Simulation summary

[r²SCAN molecular dynamics] initially bare Mo(110), then modified (added H: 1.2 per nm²), recoil ejection of Mo from the surface, kick along the outward normal to the Mo atom, which has 10 Mo-Mo and 1 Mo-H bonds to the surface and lies 1.11 Å below the highest atom, 0.84 nm² cell at 0 K, one trajectory after a recoil of 7.981 eV: height gained by the molybdenum atom after 13.99 fs = 0.55 angstrom, height gained by the molybdenum atom after 27.19 fs = 1.02 angstrom, height gained by the molybdenum atom after 42.59 fs = 1.52 angstrom, height gained by the molybdenum atom after 60.19 fs = 2.02 angstrom, height gained by the molybdenum atom after 79.99 fs = 2.51 angstrom, height gained by the molybdenum atom after 106.39 fs = 3.04 angstrom
[r²SCAN molecular dynamics] MoS2 monolayer with S partially exchanged for O (2.9 × 10¹⁴ cm⁻²), recoil ejection of Mo from the surface, kick along the outward normal to the Mo atom, which has 4 Mo-S and 2 Mo-O bonds to the surface and lies 1.66 Å below the highest atom, 1.40 nm² cell at 0 K, one trajectory after a recoil of 19.8 eV: height gained by the molybdenum atom after 8.64 fs = 0.53 angstrom, height gained by the molybdenum atom after 18.78 fs = 1.06 angstrom, height gained by the molybdenum atom after 28.39 fs = 1.50 angstrom, height gained by the molybdenum atom after 40.42 fs = 2.04 angstrom, height gained by the molybdenum atom after 53.16 fs = 2.57 angstrom, height gained by the molybdenum atom after 64.91 fs = 3.00 angstrom